At the optB88-vdW level, AuGaSe2 [P3m1] (remark: doubtful) shows an average vF of 3.003 10⁵ m/s.
At the PBE+U level, Ca6VCo3O12 [C2] shows a ΔHf of -2.6 eV/atom.